| Compound | Space group | Theory | Remark | Formation energy referenced to the P-31c phases of CsSnBiBr6 and CsSnBiI6 [meV atom⁻¹] |
|---|---|---|---|---|
| CsSnBiI5Br | Cc, no. 9 | PET-OMAD-S+D3(BJ) (machine-learned potential) | doubtful: the cell and its end members may not have kept one structure | -43.47 |
| CsSnBiI4Br2 | Cc, no. 9 | r2SCAN | doubtful: it includes the strain energy of another functional's geometry | -1.352 |